DFT results

[r2SCAN meta-GGA] 3C-SiC, Y(Si) center (remark: the spin is unsure; this charge state isn't settled): local magnetic moment on the Y atom in charge state +1, within its PAW sphere = 0.40 μ_B